Formula  System  Functional  Remark  Thermochemical threshold energy at 0 K [eV]
the gas-phase dissociative electron attachment e⁻ + RuEt(CO)2 → Ru(CO)2⁻ + C2H5  -  PBE0-D3(BJ)//ωB97X-D3(BJ)  not checked against measurements  1.18
the gas-phase dissociative electron attachment e⁻ + 4-NCC6H4NH2 → C6H6N (SMILES Nc1cc[c]cc1) + CN⁻  parent molecule: 4-aminobenzonitrile  ωB97M-V//ωB97X-D3(BJ)  not checked against measurements  2.01